First-principles data

PBE0 predicts that Sr2Br3F13 in P-1 has a calculated E_gap of 6.2 eV.